Task: estimate the DD-PBE0 result for Cl occupying the oxygen site in a-InGaZnO4 (EF − E_CBM = 0, vs. ½Cl2 and ½O2) (remark: a learned potential made the glass; not checked against measurements).
Answer: formation energy standard deviation among defect sites, charge +1 0.61 eV